Formula; Symmetry; System; Method; Remark; Result; measured
trigonal WCr₃Al₂C₂; P3m1; (112̄0) surface plane, 4.3 Å film; GGA-PBEsol; -; "average DOS within approximately ±0.2 eV of the Fermi level 0.664 states/eV per atom; spin polarization near the Fermi level 12.95 %; largest on-site spin moment 1.310 μ_B"; -
triclinic Sc₆As₂Te₃Se; P1̄; Cl-for-Te substitution (Cl_Te) (site 1 of 2), 1 in 9; HSE; -; average DOS within approximately ±0.4 eV of the Fermi level 0.382 states/eV per atom; -
orthorhombic Mg₂Sc₃Ni₂; Cmmm; (110) surface plane, 7.2 Å film; HSE; -; computed bandgap 0.0 eV; -
Fr2Cs2CuBr3; Cmmm; -; GGA-PBEsol; -; "average electronic part of the relative permittivity 3.185; long-wavelength index of refraction (isotropic average) 1.785"; -
tetragonal Fr₂TaOCl₅; I4mm; (100) surface plane, 10.6 Å film; HISS; -; computed direct band gap 4.683 eV; -
monoclinic NbW₂MoS₈; Pm; -; LDA; -; average DOS within approximately ±0.4 eV of the Fermi level 0.281 states/eV per atom; -
rhombohedral SnS₂; R3̄m; 2D slab, 2 layers; TASK; -; computed bandgap 2.4 eV; SnS2 (P-3m1): band gap 2.27 eV (monolayer)
monoclinic Ga₂Ge₂O₇; P2₁/c; -; r²SCAN; doubtful; direction-averaged hole mass mh (harmonic mean) 2.162 m0; -
monoclinic ZnCd₅S₅Se; P2; -; r²SCAN; -; "direction-averaged hole mass mh (harmonic mean) 0.368 m0; G_Hill 18.73 GPa; modulus of elasticity (Hill average) 50.99 GPa; excess enthalpy over a mechanical mixture of C222 Zn₆S₅Se and C222 Cd₆S₅Se 5.438 meV atom⁻¹; VRH Poisson's ratio 0.361; longitudinal wave speed cL in a polycrystal 4.229 km s⁻¹"; -
Mn2CoAl; F-43m; W substituting for Co, 1 in 8; MACE-MPA-0 (machine-learned potential); -; substitution energy 1.2 eV; -
rhombohedral Cd₂HgSe₃; R3; Ga-for-Cd substitution (Ga_Cd) (site 2 of 2), 1 in 8; r²SCAN; -; computed HOMO-LUMO energy gap ΔEHL 0.000 eV; -
tetragonal Sc₆AlN₇; I4/mmm; Zr-for-Sc substitution (Zr_Sc) (site 1 of 3), 8.33% Zr; HSE; -; computed HOMO-LUMO energy gap ΔEHL 0.000 eV; -